First-principles data

According to DFT-PBEsol, HfZr2TiSe8 in No. 115 (remark: doubtful: it includes the strain energy of another functional's geometry) has an energy of formation of -1.0 eV/atom.